Calculated properties

Crystal, Symmetry, Functional, Energy spacing of the two uppermost valence bands [eV]
Ag6TeO6, R-3, r2SCAN, 0.18